Computed values

MgCdSeTe in R3m, (11-20) surface, 11.0 Å film by hybrid DFT (HSE06) => calculated smallest direct gap 2.511 eV
Mg3YPd4 intermetallic in P4/mmm, #123, Lu at the Y position, substituted fraction x = 1/4 by LAK (remark: doubtful: it includes the strain energy of another functional's geometry) => ΔE_sub -0.20 eV